Relaxed structures from a DFT study of these cases:
- bis(ethylcyclopentadienyl)ruthenium adsorbed on TiN(111), with a full layer of F in the places of the next N
- the reaction Ru(EtCp)2 → C14H17Ru* + H* (by C-H scission; Ru(EtCp)2 = bis(ethylcyclopentadienyl)ruthenium) on TiN(111), with a full layer of F in the places of the next N

They can include metastable forms and reference structures, such as a clean host or a free molecule. Learned potentials proposed many of the starting structures, and made any amorphous part.

A slab (C14F12H18N36O12RuTi48), relaxed in r2SCAN+rVV10 with the first 48 atoms held:
141
Lattice="10.3475 0 0 -5.1737 8.9612 0 0 0 32.5" pbc="T T F"
O 1.725 0 6
O 6.898 0 6
O -0.862 1.494 6
O 4.312 1.494 6
O 1.725 2.987 6
O 6.898 2.987 6
O -0.862 4.481 6
O 4.312 4.481 6
O -3.449 5.974 6
O 1.725 5.974 6
O -0.862 7.468 6
O 4.312 7.468 6
Ti 3.449 0 6.95
Ti 8.623 0 6.95
Ti 0.862 1.494 6.95
Ti 6.036 1.494 6.95
Ti -1.725 2.987 6.95
Ti 3.449 2.987 6.95
Ti 0.862 4.481 6.95
Ti 6.036 4.481 6.95
Ti -1.725 5.974 6.95
Ti 3.449 5.974 6.95
Ti -4.312 7.468 6.95
Ti 0.862 7.468 6.95
N 0 0 8.17
N 5.174 0 8.17
N 2.587 1.494 8.17
N 7.761 1.494 8.17
N 0 2.987 8.17
N 5.174 2.987 8.17
N -2.587 4.481 8.17
N 2.587 4.481 8.17
N 0 5.974 8.17
N 5.174 5.974 8.17
N -2.587 7.468 8.17
N 2.587 7.468 8.17
Ti 1.725 0 9.389
Ti 6.898 0 9.389
Ti -0.862 1.494 9.389
Ti 4.312 1.494 9.389
Ti 1.725 2.987 9.389
Ti 6.898 2.987 9.389
Ti -0.862 4.481 9.389
Ti 4.312 4.481 9.389
Ti -3.449 5.974 9.389
Ti 1.725 5.974 9.389
Ti -0.862 7.468 9.389
Ti 4.312 7.468 9.389
N 3.45 0 10.621
N 8.623 0.001 10.621
N 0.862 1.494 10.619
N 6.036 1.493 10.62
N -1.724 2.986 10.621
N 3.45 2.987 10.621
N 0.862 4.48 10.619
N 6.035 4.48 10.62
N -1.724 5.974 10.621
N 3.45 5.973 10.621
N 0.861 7.467 10.619
N 6.035 7.467 10.618
Ti 0.003 0.001 11.868
Ti 5.177 0.002 11.87
Ti 2.586 1.495 11.87
Ti 7.758 1.495 11.871
Ti 0.003 2.99 11.867
Ti 5.177 2.987 11.869
Ti -2.588 4.481 11.869
Ti 2.585 4.481 11.87
Ti 0.003 5.974 11.87
Ti 5.176 5.975 11.869
Ti -2.589 7.469 11.866
Ti 2.586 7.469 11.867
N 1.722 0 13.07
N 6.895 0 13.077
N -0.862 1.493 13.088
N 4.314 1.493 13.084
N 1.724 2.987 13.076
N 6.897 2.984 13.075
N -0.859 4.479 13.082
N 4.313 4.48 13.089
N 1.721 5.971 13.072
N 6.894 5.973 13.075
N -0.862 7.467 13.089
N 4.312 7.467 13.081
Ti 3.435 0.001 14.165
Ti 0.872 1.491 14.164
Ti 6.04 1.492 14.169
Ti 3.442 2.981 14.169
Ti 8.614 2.99 14.167
Ti 0.868 4.475 14.166
Ti 6.048 4.472 14.167
Ti -1.738 5.965 14.163
Ti 3.433 5.977 14.163
Ti -4.304 7.469 14.157
Ti 0.875 7.463 14.165
Ti 3.438 8.953 14.166
F -0.001 0.005 15.403
F 2.587 1.494 15.434
F 7.768 1.495 15.417
F 0.001 2.984 15.413
F 5.173 2.987 15.42
F -2.584 4.482 15.434
F 2.592 4.482 15.423
F -0.002 5.971 15.407
F 5.172 5.978 15.396
F -2.591 7.467 15.411
F 2.59 7.468 15.432
F -0.004 8.954 15.407
H -1.016 7.208 17.268
H 5.559 7.329 17.335
H 6.68 0.076 17.717
H 4.329 1.011 17.681
H 4.578 5.138 17.659
H 1.1 0.921 17.866
H 6.66 1.817 18.028
H 6.215 4.794 18.224
C -1.059 7.254 18.343
C 5.649 7.773 18.313
C 6.353 0.845 18.421
C 5.161 4.793 18.514
C 0.854 0.162 18.595
C 4.837 0.788 18.624
H 4.861 3.766 18.722
H -1.637 5.166 18.921
C -0.792 8.419 19.132
C -1.389 6.174 19.219
H 4.528 1.562 19.334
H 6.882 0.674 19.361
Ru -2.849 7.777 19.47
C 5.417 7.092 19.551
C 4.931 5.686 19.727
C 0.857 0.325 20.014
H 3.857 5.715 19.951
H 1.107 1.23 20.548
C -0.955 8.043 20.505
H 5.413 5.255 20.61
C -1.326 6.664 20.559
C 5.659 8.037 20.6
H -0.828 8.702 21.352
H -1.527 6.094 21.454
H 5.573 7.832 21.657

A slab (C14F12H18N36O12RuTi48), relaxed in r2SCAN+rVV10 with the first 48 atoms held:
141
Lattice="10.3475 0 0 -5.1737 8.9612 0 0 0 32.5" pbc="T T F"
O 1.725 0 6
O 6.898 0 6
O -0.862 1.494 6
O 4.312 1.494 6
O 1.725 2.987 6
O 6.898 2.987 6
O -0.862 4.481 6
O 4.312 4.481 6
O -3.449 5.974 6
O 1.725 5.974 6
O -0.862 7.468 6
O 4.312 7.468 6
Ti 3.449 0 6.95
Ti 8.623 0 6.95
Ti 0.862 1.494 6.95
Ti 6.036 1.494 6.95
Ti -1.725 2.987 6.95
Ti 3.449 2.987 6.95
Ti 0.862 4.481 6.95
Ti 6.036 4.481 6.95
Ti -1.725 5.974 6.95
Ti 3.449 5.974 6.95
Ti -4.312 7.468 6.95
Ti 0.862 7.468 6.95
N 0 0 8.17
N 5.174 0 8.17
N 2.587 1.494 8.17
N 7.761 1.494 8.17
N 0 2.987 8.17
N 5.174 2.987 8.17
N -2.587 4.481 8.17
N 2.587 4.481 8.17
N 0 5.974 8.17
N 5.174 5.974 8.17
N -2.587 7.468 8.17
N 2.587 7.468 8.17
Ti 1.725 0 9.389
Ti 6.898 0 9.389
Ti -0.862 1.494 9.389
Ti 4.312 1.494 9.389
Ti 1.725 2.987 9.389
Ti 6.898 2.987 9.389
Ti -0.862 4.481 9.389
Ti 4.312 4.481 9.389
Ti -3.449 5.974 9.389
Ti 1.725 5.974 9.389
Ti -0.862 7.468 9.389
Ti 4.312 7.468 9.389
N 8.622 0 10.62
N 0.862 1.493 10.622
N 6.037 1.492 10.62
N 3.448 2.987 10.62
N 8.622 2.986 10.619
N 0.863 4.48 10.619
N 6.036 4.481 10.622
N -1.725 5.974 10.62
N 3.448 5.973 10.619
N -4.311 7.467 10.62
N 0.862 7.468 10.622
N -1.724 8.96 10.619
Ti 5.172 0.003 11.871
Ti 2.591 1.493 11.868
Ti 7.762 1.495 11.869
Ti -0.002 2.99 11.868
Ti 5.173 2.985 11.868
Ti -2.583 4.48 11.87
Ti 2.587 4.482 11.869
Ti 0 5.973 11.869
Ti 5.172 5.978 11.868
Ti -2.586 7.469 11.868
Ti 2.591 7.467 11.868
Ti 5.173 8.959 11.871
N 6.899 0.001 13.089
N 4.312 1.491 13.069
N 9.483 1.491 13.082
N 1.725 2.988 13.086
N 6.901 2.983 13.081
N -0.865 4.478 13.07
N 4.306 4.48 13.08
N -3.448 5.975 13.088
N 1.724 5.97 13.081
N -0.865 7.469 13.082
N 4.31 7.465 13.07
N -3.447 8.958 13.081
Ti 3.451 0.007 14.166
Ti 0.86 1.487 14.166
Ti 6.022 1.496 14.168
Ti -1.719 2.988 14.164
Ti 3.458 2.971 14.164
Ti 0.844 4.482 14.165
Ti 6.029 4.47 14.16
Ti -1.713 5.964 14.166
Ti 3.449 5.981 14.164
Ti 0.859 7.459 14.168
Ti 6.022 7.47 14.164
Ti 3.457 8.947 14.168
F 0.004 0.002 15.432
F 2.583 1.496 15.424
F 7.762 1.491 15.406
F 0.002 2.985 15.424
F 5.172 2.993 15.429
F 2.585 4.474 15.392
F 7.761 4.478 15.411
F 0.003 5.975 15.43
F 5.171 5.97 15.415
F -2.587 7.472 15.393
F 2.584 7.468 15.425
F 0.003 8.96 15.418
H 6.653 5.736 17.244
H 6.862 3.374 17.456
H 1.261 4.403 17.646
H 3.26 5.93 17.566
H -3.731 8.346 17.916
H 3.72 4.307 18.051
C -3.312 6.156 18.158
C 3.159 5.192 18.368
H 7.253 2.032 18.525
C 6.954 3.082 18.502
C -3.339 7.539 18.517
C 1.681 4.833 18.557
H -1.392 3.823 18.772
H 1.093 5.716 18.819
H 5.967 3.174 18.959
C 7.967 3.956 19.232
C -2.708 5.416 19.225
H 1.56 4.104 19.361
H 3.394 7.945 19.41
C 3.764 5.749 19.616
C -2.752 7.665 19.813
Ru 5.82 6.407 19.941
C 3.766 7.126 20.008
C -2.366 6.36 20.247
H 8.068 3.624 20.269
H -2.623 8.583 20.366
H 4.458 3.929 20.724
C 4.335 5.002 20.698
H -1.888 6.117 21.184
C 4.339 7.229 21.313
C 4.693 5.912 21.739
H 4.48 8.138 21.876
H 5.145 5.652 22.684

A slab (C14F12H18N36O12RuTi48), relaxed in r2SCAN+rVV10 with the first 48 atoms held:
141
Lattice="10.3475 0 0 -5.1737 8.9612 0 0 0 32.5" pbc="T T F"
O 1.725 0 6
O 6.898 0 6
O -0.862 1.494 6
O 4.312 1.494 6
O 1.725 2.987 6
O 6.898 2.987 6
O -0.862 4.481 6
O 4.312 4.481 6
O -3.449 5.974 6
O 1.725 5.974 6
O -0.862 7.468 6
O 4.312 7.468 6
Ti 3.449 0 6.95
Ti 8.623 0 6.95
Ti 0.862 1.494 6.95
Ti 6.036 1.494 6.95
Ti -1.725 2.987 6.95
Ti 3.449 2.987 6.95
Ti 0.862 4.481 6.95
Ti 6.036 4.481 6.95
Ti -1.725 5.974 6.95
Ti 3.449 5.974 6.95
Ti -4.312 7.468 6.95
Ti 0.862 7.468 6.95
N 0 0 8.17
N 5.174 0 8.17
N 2.587 1.494 8.17
N 7.761 1.494 8.17
N 0 2.987 8.17
N 5.174 2.987 8.17
N -2.587 4.481 8.17
N 2.587 4.481 8.17
N 0 5.974 8.17
N 5.174 5.974 8.17
N -2.587 7.468 8.17
N 2.587 7.468 8.17
Ti 1.725 0 9.389
Ti 6.898 0 9.389
Ti -0.862 1.494 9.389
Ti 4.312 1.494 9.389
Ti 1.725 2.987 9.389
Ti 6.898 2.987 9.389
Ti -0.862 4.481 9.389
Ti 4.312 4.481 9.389
Ti -3.449 5.974 9.389
Ti 1.725 5.974 9.389
Ti -0.862 7.468 9.389
Ti 4.312 7.468 9.389
N 3.45 -0.001 10.62
N 8.623 0 10.622
N 0.862 1.494 10.62
N 6.036 1.493 10.618
N -1.724 2.986 10.62
N 3.449 2.987 10.622
N 0.861 4.48 10.618
N 6.035 4.481 10.62
N -1.724 5.974 10.622
N 3.45 5.974 10.62
N -4.312 7.467 10.618
N 0.861 7.468 10.62
Ti 0.004 0 11.867
Ti 5.176 0.003 11.867
Ti 2.586 1.492 11.87
Ti 7.758 1.496 11.87
Ti 0.002 2.99 11.87
Ti 5.178 2.987 11.87
Ti -2.587 4.48 11.868
Ti 2.584 4.483 11.866
Ti 0.003 5.973 11.87
Ti 5.176 5.977 11.869
Ti -2.589 7.47 11.87
Ti 2.586 7.468 11.87
N 6.896 0 13.079
N -0.862 1.494 13.089
N 4.312 1.492 13.08
N 1.72 2.986 13.079
N 6.897 2.984 13.073
N -0.859 4.479 13.08
N 4.313 4.481 13.088
N 1.721 5.972 13.07
N 6.895 5.975 13.08
N -0.862 7.468 13.089
N 4.312 7.464 13.079
N -3.449 8.959 13.071
Ti 3.438 0.005 14.167
Ti 0.872 1.481 14.167
Ti 6.036 1.493 14.164
Ti 3.44 2.98 14.164
Ti 8.611 2.993 14.166
Ti 0.868 4.484 14.165
Ti 6.049 4.471 14.166
Ti -1.731 5.963 14.166
Ti 3.431 5.975 14.164
Ti -4.311 7.474 14.162
Ti 0.872 7.46 14.167
Ti 3.446 8.95 14.165
F 5.175 0.001 15.404
F 10.344 -0.001 15.422
F 2.59 1.497 15.433
F 7.762 1.49 15.415
F 0.006 2.988 15.398
F 5.165 2.989 15.409
F -2.582 4.484 15.435
F 2.59 4.477 15.423
F 0 5.975 15.418
F 5.163 5.972 15.394
F -2.584 7.466 15.417
F 2.588 7.47 15.432
H 6.835 2.865 17.319
H 6.248 6.675 17.308
H 9.081 1.916 17.613
H -1.462 5.966 17.6
H -1.546 8.477 17.82
H 4.227 3.17 17.94
H -1.092 3.645 17.925
H 0.099 7.864 18.029
C 6.42 2.888 18.313
C -0.939 2.651 18.351
C 6.299 6.601 18.381
H 0.132 2.508 18.506
C -0.905 7.866 18.46
C 5.039 3.053 18.642
C -1.458 6.444 18.584
H 4.155 6.78 19.008
C -2.846 6.43 19.138
H -0.801 5.842 19.22
C 5.193 6.66 19.281
H -0.853 8.355 19.435
C 7.171 2.765 19.525
Ru 6.166 4.721 19.486
C 8.639 2.491 19.654
H 8.77 1.466 20.023
C 4.925 3.03 20.066
H -1.289 3.144 20.425
C -3.222 6.384 20.518
C 6.237 2.86 20.607
H 4.011 3.13 20.632
C 5.705 6.523 20.609
H -2.542 6.262 21.349
H 5.122 6.522 21.518
H 6.488 2.803 21.656

A slab (C14F12H18N36O12RuTi48), relaxed in r2SCAN+rVV10 with the first 48 atoms held:
141
Lattice="10.3475 0 0 -5.1737 8.9612 0 0 0 32.5" pbc="T T F"
O 1.725 0 6
O 6.898 0 6
O -0.862 1.494 6
O 4.312 1.494 6
O 1.725 2.987 6
O 6.898 2.987 6
O -0.862 4.481 6
O 4.312 4.481 6
O -3.449 5.974 6
O 1.725 5.974 6
O -0.862 7.468 6
O 4.312 7.468 6
Ti 3.449 0 6.95
Ti 8.623 0 6.95
Ti 0.862 1.494 6.95
Ti 6.036 1.494 6.95
Ti -1.725 2.987 6.95
Ti 3.449 2.987 6.95
Ti 0.862 4.481 6.95
Ti 6.036 4.481 6.95
Ti -1.725 5.974 6.95
Ti 3.449 5.974 6.95
Ti -4.312 7.468 6.95
Ti 0.862 7.468 6.95
N 0 0 8.17
N 5.174 0 8.17
N 2.587 1.494 8.17
N 7.761 1.494 8.17
N 0 2.987 8.17
N 5.174 2.987 8.17
N -2.587 4.481 8.17
N 2.587 4.481 8.17
N 0 5.974 8.17
N 5.174 5.974 8.17
N -2.587 7.468 8.17
N 2.587 7.468 8.17
Ti 1.725 0 9.389
Ti 6.898 0 9.389
Ti -0.862 1.494 9.389
Ti 4.312 1.494 9.389
Ti 1.725 2.987 9.389
Ti 6.898 2.987 9.389
Ti -0.862 4.481 9.389
Ti 4.312 4.481 9.389
Ti -3.449 5.974 9.389
Ti 1.725 5.974 9.389
Ti -0.862 7.468 9.389
Ti 4.312 7.468 9.389
N 3.448 0.001 10.621
N 0.863 1.492 10.62
N 6.036 1.494 10.623
N -1.726 2.988 10.621
N 3.448 2.985 10.618
N 0.862 4.481 10.622
N 6.037 4.48 10.62
N -1.725 5.973 10.619
N 3.449 5.975 10.621
N -4.311 7.468 10.623
N 0.863 7.467 10.619
N 3.449 8.96 10.618
Ti -0.004 0.005 11.871
Ti 2.587 1.498 11.87
Ti 7.766 1.491 11.869
Ti 0 2.984 11.867
Ti 5.169 2.993 11.866
Ti -2.586 4.486 11.87
Ti 2.593 4.478 11.869
Ti -0.004 5.98 11.87
Ti 5.174 5.972 11.87
Ti -2.581 7.465 11.87
Ti 2.588 7.472 11.866
Ti -0.001 8.958 11.87
N 1.724 0.003 13.095
N 4.306 1.496 13.085
N 9.486 1.488 13.062
N 1.728 2.98 13.077
N 6.899 2.99 13.09
N -0.867 4.483 13.088
N 4.308 4.478 13.063
N -3.447 5.97 13.08
N 1.724 5.977 13.09
N -0.863 7.464 13.066
N 4.308 7.469 13.087
N 1.729 8.96 13.076
Ti 8.623 0.012 14.166
Ti 0.84 1.505 14.17
Ti 6.033 1.481 14.165
Ti -1.708 2.963 14.163
Ti 3.45 2.999 14.166
Ti 0.864 4.463 14.161
Ti 6.01 4.487 14.163
Ti -1.728 5.991 14.171
Ti 3.462 5.956 14.167
Ti 0.846 7.482 14.163
Ti 6.036 7.454 14.171
Ti -1.711 8.942 14.169
F 5.176 0.009 15.437
F 2.586 1.494 15.397
F 7.751 1.494 15.422
F -0.001 3 15.445
F 5.177 2.985 15.418
F 2.581 4.484 15.429
F 7.747 4.456 15.382
F 0.028 5.974 15.396
F 5.172 5.976 15.439
F -2.593 7.482 15.421
F 2.589 7.467 15.4
F -5.173 8.96 15.419
H -1.093 4.951 17.268
H 0.756 7.72 17.616
H 9.173 1.171 17.845
H 8.448 2.787 17.906
H 6.619 5.149 17.853
C -1.552 5.694 17.9
C -2.942 5.791 18.22
H 1.135 6.103 18.172
C 8.731 1.92 18.506
C 0.618 7.025 18.455
C -0.843 6.73 18.591
H 7.816 1.492 18.922
H 0.294 2.681 19.15
C -3.101 6.887 19.122
C -1.813 7.463 19.351
H 2.325 7.789 19.549
C -0.635 2.319 19.602
H -4.031 7.222 19.557
C 1.257 7.621 19.702
Ru -1.799 5.376 20.018
H -1.608 8.307 19.991
H 0.807 8.583 19.958
H -0.363 1.429 20.183
C -1.143 3.367 20.544
H 1.125 6.956 20.557
H 6.996 2.995 20.655
C 7.855 3.556 20.989
H 0.733 4.437 21.124
C -0.336 4.328 21.236
C -2.514 4.624 21.939
C -1.177 5.103 22.092
H 6.96 5.002 22.449
H -0.861 5.906 22.741

A slab (C14F12H18N36O12RuTi48), relaxed in r2SCAN+rVV10 with the first 48 atoms held:
141
Lattice="10.3475 0 0 -5.1737 8.9612 0 0 0 32.5" pbc="T T F"
O 1.725 0 6
O 6.898 0 6
O -0.862 1.494 6
O 4.312 1.494 6
O 1.725 2.987 6
O 6.898 2.987 6
O -0.862 4.481 6
O 4.312 4.481 6
O -3.449 5.974 6
O 1.725 5.974 6
O -0.862 7.468 6
O 4.312 7.468 6
Ti 3.449 0 6.95
Ti 8.623 0 6.95
Ti 0.862 1.494 6.95
Ti 6.036 1.494 6.95
Ti -1.725 2.987 6.95
Ti 3.449 2.987 6.95
Ti 0.862 4.481 6.95
Ti 6.036 4.481 6.95
Ti -1.725 5.974 6.95
Ti 3.449 5.974 6.95
Ti -4.312 7.468 6.95
Ti 0.862 7.468 6.95
N 0 0 8.17
N 5.174 0 8.17
N 2.587 1.494 8.17
N 7.761 1.494 8.17
N 0 2.987 8.17
N 5.174 2.987 8.17
N -2.587 4.481 8.17
N 2.587 4.481 8.17
N 0 5.974 8.17
N 5.174 5.974 8.17
N -2.587 7.468 8.17
N 2.587 7.468 8.17
Ti 1.725 0 9.389
Ti 6.898 0 9.389
Ti -0.862 1.494 9.389
Ti 4.312 1.494 9.389
Ti 1.725 2.987 9.389
Ti 6.898 2.987 9.389
Ti -0.862 4.481 9.389
Ti 4.312 4.481 9.389
Ti -3.449 5.974 9.389
Ti 1.725 5.974 9.389
Ti -0.862 7.468 9.389
Ti 4.312 7.468 9.389
N 3.449 0 10.62
N 8.622 0 10.62
N 0.862 1.494 10.621
N 6.036 1.493 10.62
N -1.725 2.986 10.62
N 3.449 2.987 10.619
N 0.862 4.48 10.62
N 6.036 4.48 10.621
N -1.725 5.973 10.62
N 3.449 5.973 10.62
N -4.311 7.467 10.62
N 0.863 7.467 10.62
Ti 0 0.001 11.869
Ti 5.175 0.001 11.869
Ti 2.588 1.495 11.868
Ti 7.76 1.495 11.868
Ti 0 2.99 11.871
Ti 5.174 2.987 11.869
Ti -2.585 4.481 11.871
Ti 2.588 4.48 11.869
Ti 0 5.975 11.868
Ti 5.174 5.976 11.868
Ti -2.587 7.468 11.868
Ti 2.589 7.469 11.869
N 6.898 -0.001 13.085
N 4.312 1.491 13.075
N 9.484 1.493 13.079
N 1.725 2.986 13.086
N 6.899 2.987 13.081
N -0.864 4.479 13.077
N 4.309 4.478 13.078
N -3.449 5.973 13.085
N 1.726 5.972 13.079
N -0.863 7.467 13.077
N 4.31 7.467 13.075
N -3.451 8.959 13.079
Ti 3.447 -0.001 14.16
Ti 0.859 1.488 14.167
Ti 6.031 1.495 14.165
Ti 3.453 2.978 14.167
Ti 8.623 2.983 14.165
Ti 0.855 4.481 14.165
Ti 6.029 4.476 14.166
Ti -1.719 5.97 14.166
Ti 3.453 5.972 14.162
Ti 0.858 7.46 14.164
Ti 6.027 7.466 14.165
Ti 3.452 8.958 14.166
F 0.001 0 15.425
F 5.172 0.002 15.408
F 2.588 1.487 15.416
F 7.76 1.493 15.417
F -0.001 2.99 15.419
F 5.175 2.988 15.427
F 2.59 4.483 15.404
F 7.758 4.481 15.415
F 0.005 5.977 15.426
F 5.174 5.974 15.421
F -2.593 7.466 15.408
F 2.593 7.463 15.414
H -1.464 8.277 17.336
H -1.057 4.665 17.399
H 1.341 7.909 17.522
H 1.435 2.82 17.645
H 1.657 5.336 17.634
H 6.472 0.659 17.88
H 3.118 3.315 17.873
C 2.121 3.336 18.32
C 1.282 8.626 18.346
C -1.303 8.313 18.401
C -0.95 4.706 18.472
C 1.656 4.774 18.573
H 3.42 8.534 18.663
C -0.03 8.445 19.045
H 7.28 4.572 19.196
C 0.291 4.817 19.178
H 2.365 5.275 19.238
H -3.38 8.146 19.225
C 2.499 8.477 19.247
H 2.157 2.767 19.251
C -2.015 4.653 19.423
C -2.32 8.243 19.402
Ru -0.969 6.551 19.633
H 2.482 7.517 19.766
H 7.709 0.306 19.999
C -0.274 8.448 20.457
C -0.022 4.831 20.577
C -1.439 4.73 20.729
C -1.681 8.324 20.677
H 0.478 8.529 21.226
H 0.7 4.901 21.377
H -2.174 8.296 21.637
H -1.98 4.717 21.663

A slab (C14F12H18N36O12RuTi48), relaxed in r2SCAN+rVV10 with the first 48 atoms held:
141
Lattice="10.3475 0 0 -5.1737 8.9612 0 0 0 32.5" pbc="T T F"
O 1.725 0 6
O 6.898 0 6
O -0.862 1.494 6
O 4.312 1.494 6
O 1.725 2.987 6
O 6.898 2.987 6
O -0.862 4.481 6
O 4.312 4.481 6
O -3.449 5.974 6
O 1.725 5.974 6
O -0.862 7.468 6
O 4.312 7.468 6
Ti 3.449 0 6.95
Ti 8.623 0 6.95
Ti 0.862 1.494 6.95
Ti 6.036 1.494 6.95
Ti -1.725 2.987 6.95
Ti 3.449 2.987 6.95
Ti 0.862 4.481 6.95
Ti 6.036 4.481 6.95
Ti -1.725 5.974 6.95
Ti 3.449 5.974 6.95
Ti -4.312 7.468 6.95
Ti 0.862 7.468 6.95
N 0 0 8.17
N 5.174 0 8.17
N 2.587 1.494 8.17
N 7.761 1.494 8.17
N 0 2.987 8.17
N 5.174 2.987 8.17
N -2.587 4.481 8.17
N 2.587 4.481 8.17
N 0 5.974 8.17
N 5.174 5.974 8.17
N -2.587 7.468 8.17
N 2.587 7.468 8.17
Ti 1.725 0 9.389
Ti 6.898 0 9.389
Ti -0.862 1.494 9.389
Ti 4.312 1.494 9.389
Ti 1.725 2.987 9.389
Ti 6.898 2.987 9.389
Ti -0.862 4.481 9.389
Ti 4.312 4.481 9.389
Ti -3.449 5.974 9.389
Ti 1.725 5.974 9.389
Ti -0.862 7.468 9.389
Ti 4.312 7.468 9.389
N 3.449 0 10.622
N 8.623 0 10.62
N 0.862 1.493 10.618
N 6.036 1.493 10.619
N -1.725 2.987 10.622
N 3.45 2.986 10.62
N 0.862 4.481 10.619
N 6.035 4.48 10.619
N -1.724 5.974 10.62
N 3.449 5.974 10.622
N -4.312 7.468 10.619
N 0.862 7.467 10.619
Ti 0.002 0.002 11.867
Ti 5.178 0.001 11.869
Ti 2.585 1.497 11.869
Ti 7.759 1.493 11.869
Ti 0.005 2.987 11.869
Ti 5.176 2.988 11.87
Ti -2.59 4.484 11.868
Ti 2.585 4.479 11.868
Ti 0.003 5.976 11.869
Ti 5.178 5.975 11.869
Ti -2.589 7.467 11.87
Ti 2.585 7.471 11.87
N -0.86 1.494 13.081
N 4.313 1.493 13.083
N 1.724 2.984 13.071
N 6.894 2.986 13.082
N -0.861 4.482 13.083
N 4.313 4.478 13.083
N 1.721 5.974 13.082
N 6.895 5.973 13.07
N -0.861 7.464 13.084
N 4.313 7.47 13.083
N -3.452 8.959 13.083
N 1.724 8.96 13.072
Ti 8.613 0.002 14.163
Ti 0.866 1.496 14.164
Ti 6.042 1.481 14.166
Ti 3.437 2.983 14.164
Ti 8.616 2.985 14.164
Ti 0.87 4.468 14.164
Ti 6.042 4.486 14.167
Ti -1.742 5.97 14.165
Ti 3.445 5.971 14.163
Ti 0.867 7.474 14.17
Ti 6.041 7.456 14.167
Ti -1.727 8.957 14.166
F 0.001 0.001 15.409
F 5.168 0.006 15.424
F 2.59 1.491 15.426
F 7.762 1.496 15.428
F -0.011 2.984 15.416
F 5.173 2.987 15.408
F 2.597 4.48 15.418
F 7.761 4.478 15.427
F -0.005 5.966 15.373
F 5.168 5.973 15.426
F -2.587 7.472 15.427
F 2.602 7.475 15.415
H 1.499 2.949 17.339
H 3.747 3.921 17.782
H 2.859 6.163 17.983
H 1.057 8.162 17.974
C 1.791 6.049 18.1
C 0.837 7.112 18.097
C 1.694 3.435 18.301
C 1.096 4.808 18.283
C -0.459 6.539 18.279
H -1.394 7.078 18.312
C -0.298 5.124 18.393
H -1.094 4.405 18.528
H 3.562 2.387 18.627
C 3.192 3.412 18.573
H 1.17 2.831 19.048
H 3.423 3.913 19.517
Ru 0.771 6.096 20.023
H -0.414 3.004 20.759
H 2.04 3.204 21.44
H 2.135 8.197 21.535
H 3.179 5.711 21.632
C 2.132 5.963 21.716
C 1.581 7.28 21.666
H 0.142 1.686 21.802
C -0.047 2.759 21.757
C 0.167 7.167 21.824
H -0.538 7.983 21.832
C 1.066 5.026 21.906
C -0.15 5.782 21.972
C 1.217 3.547 22.074
H -1.139 5.375 22.109
H -0.844 2.984 22.468
H 1.525 3.336 23.106
